Simulation summary

The etch step CCl4(g) → CCl2 (on 1 O) + 2 Cl (each on 1 Ti) (CCl4 breaking its C-Cl bond) on clean rutile TiO₂(110) surface (1.15 nm² cell) was studied in r2SCAN+rVV10 (remark: not checked against measurements; sensitive to the slab's thickness), where its pre-reaction adsorption energy, negative for a bound state equals -0.73 eV and its reaction energy ΔE_r from the isolated reactants to the product equals -2.73 eV.

Within HSE06 on r2SCAN geometries, an O atom (bonded to 3 In and 1 Zn; 3.12 Å from the defect) at an O vacancy holding two H (charge +2; as one H on metal and a hydroxyl; the missing O was bonded to 4 In and 1 Zn; nearest metals Zn at 2.0 Å, In at 2.3 Å, In at 2.6 Å, In at 2.7 Å and In at 2.8 Å) in amorphous ternary oxide containing indium and zinc in a mole ratio of 5 to 1 (remark: such values missed their lab check; a learned potential made the glass) is found to have a ¹⁷O quadrupole coupling constant (C_Q) of 1.99 MHz.

Within harmonic transition-state theory on optB88-vdW//rev-vdW-DF2, the dissociation of adsorbed CH₃C(C)C into adsorbed CH₂C(C)C and H on Ru(101̄5) (remark: the same calculation in rev-vdW-DF2 missed its lab check on barriers) is found to have a log10 of the forward rate coefficient in s⁻¹ at 200 °C of 6.8, a log10 of the forward rate coefficient in s⁻¹ at 300 °C of 7.8, a log10 of the forward rate coefficient in s⁻¹ at 400 °C of 8.5 and a log10 of the reverse rate constant in s⁻¹ at 300 °C, per site at unit coverages of 6.5.

Within RPBE//rev-vdW-DF2, the reaction Rh(CO)4* → Rh(CO)3* + CO* on Rh(111) precovered with 4.0 CO per nm² (1.01 nm² cell) (remark: this method puts whole depositions too far uphill; a ligand is bound by another atom than usual) is found to have a ΔE_rxn (species adsorbed separately) of -0.25 eV.

The reaction H* + H* → H2(g) (recombinative desorption) at neighbouring atoms of two dimers in one row (Si-H and Si-H) on otherwise clean 2×1-reconstructed Si(001) with one C atom at the closest like top site that shares no bond with the site (2.36 nm² cell) was studied in r2SCAN+rVV10 (remark: a bare dimer is flat rather than buckled in some state), where its d(H–H) at the TS (bond formed) equals 0.83 Å, its transition-state interatomic distance of the Si–H bond broken in the reaction, smaller of two values equals 2.15 Å, its TS bond length of the longer of the two Si–H bonds that are cleaved equals 2.16 Å and its lower bound on the imaginary frequency of the transition state equals 270 cm⁻¹.

Within PBEsol ΔSCF on HSE06 geometries, a Si atom (bonded to 4 Si at 2.32 to 2.37 Å; 3.2 Å from the defect's centre; 7.9 Å into the Si from the interface) at interstitial H (charge +1; 8.3 Å into the Si from the interface) in a stack of Si3N4 on Si(001) (remark: atoms' shifts narrowly missed their lab check; one small model of the interface; the frozen core made Si's shifts 12% too large in test molecules) is found to have a Si 2p core-level shift relative to the mean binding energy inside defect-free Si of 0.34 eV, a Si 2p core-level shift in the initial-state approximation, relative to the average for atoms inside the silicon in the absence of the defect of 0.33 eV and a final-state contribution to the Si 2p core-level shift relative to the mean line inside defect-free Si of 0.01 eV.

a near-interface dangling-bond defect on a Si atom bonded to three other Si atoms, in HfO₂/SiO₂ on (001) silicon (0.6 Å into the Si from interface 4, the lower (001) face of Si against SiO2, total charge 0, reaction: Si• + H2 → Si-H + H) was studied in HISS (remark: one path at one site in one model; the released atom ends up bonded, not free; an end point may not be fully relaxed; more than one step, with one saddle converged; the path dips below its end; the same calculation in HSE06 missed its lab check), where its energy of the transition state relative to the final state equals 0.68 eV.

Within HSE06, the B interstitial in zinc-blende GeSi (an ordered alloy, net spin 1 μB at charge 0 and 0 μB at charge -1, in a metastable form at charge 0) (remark: one charge is never the lowest (negative U); the carrier changes its orbital on the way; from an extrapolated curve; such barriers missed their lab check, and real ones can be far lower) is found to have a classical barrier to electron trapping by the defect in charge state 0, from configuration-coordinate curves of 0.07 eV.

an isolated pair of neutral Ge and Sn atoms (lowest electronic state found, relative to the separate atoms) was studied in scalar-relativistic r2SCAN (remark: not checked against measurements), where its energy relative to the separated atoms at R = 1.3 Å equals 43.02 eV, its energy relative to the separated atoms at R = 1.4 Å equals 27.31 eV, its energy relative to the separated atoms at R = 1.5 Å equals 17.08 eV, its energy relative to the separated atoms at R = 1.6 Å equals 10.33 eV, its energy relative to the separated atoms at R = 1.8 Å equals 2.872 eV and its energy relative to the separated atoms at R = 2 Å equals -0.503 eV.

Within r2SCAN, an In atom (bonded to 5 O; to 6 O without the defect; 2.54 Å from the defect) at interstitial H (charge +1; as a hydroxyl; nearest metals Ga at 2.3 Å, In at 2.5 Å, In at 2.8 Å, In at 3.1 Å and Zn at 3.2 Å) in amorphous InGaZnO4 (cooled at 3 K/ps) (remark: such values missed their lab check, which had only other elements; a learned potential made the glass) is found to have a ¹¹⁵In nuclear quadrupole coupling constant (C_Q) of -128 MHz and a quadrupolar asymmetry of 0.60.

Within binary-encounter-Bethe (BEB) theory on Hartree-Fock orbitals with an ωB97M-V threshold, gaseous Mo(PhEt)2 (name: bis(ethylbenzene)molybdenum) (remark: not checked against measurements; Hartree-Fock's electronic state may differ from DFT's) is found to have an electron-impact TICS at 50 eV of 44.5 Å², an electron-impact TICS at 70 eV of 46.1 Å², an electron-impact TICS at 100 eV of 44.3 Å², an electron-impact TICS at 200 eV of 34.5 Å², an electron-impact TICS at 500 eV of 20.0 Å² and an electron-impact TICS at 1000 eV of 12.1 Å².

the aqueous equilibrium C5H12NO2S⁺ ⇌ C5H11NO2S + H⁺ (ligand, in any protonation state: L-methioninate) was studied in ωB97M-V/SMD//B3LYP-D4 with 12 explicit outer waters (remark: the method's mean absolute error on like measurements is 1.1 log units), where its −log₁₀ K_a (T = 25 °C) equals 0.7 and its standard reaction Gibbs energy at 25 °C equals 4.1 kJ/mol.